Calculated properties

Task: estimate the PET-OMat-S (machine-learned potential) result for a neutral Mo vacancy (site 4 of 5) in TaWMo5P7 (space group P3m1) (42-atom cell, from the pure elements).
Answer: defect formation enthalpy ΔH$_f$ 2.45 eV

Task: estimate the PET-MAD-S 1.6 (machine-learned potential) result for a neutral Cu-on-Al antisite (site 3 of 3) in CuAl6 (space group C2/m) (35-atom cell, Al-rich).
Answer: defect formation enthalpy ΔH$_f$ 0.08 eV